Calculated properties

Q: What does HSE06 give for V_O+NH near the interface of amorphous HfO₂ on amorphous Al₂O₃ (within non-crystalline Al₂O₃, 0.1 Å from interface no. 1) (remark: one site in one model; this method missed its lab check)?
A: The a_iso (27Al, atom with the most spin, q = -1) is 268.3 MHz.